{"compound": "wurtzite GaN", "space_group": "P63mc", "system": "In on Ga's site next to Mn on Ga's site, charge +1, spin 3/2, about C1 symmetry, nucleus: Ga with 4 N at 1.93 to 2.00 Å, 3.15 Å from the atom with the most spin", "method": "HSE", "remark": "the isotropic part lacks core polarization", "⁶⁹Ga isotropic hyperfine coupling [MHz]": 20.0, "dipolar hyperfine coupling T(⁶⁹Ga) (A∥ = A_iso + 2T) [MHz]": 0.98}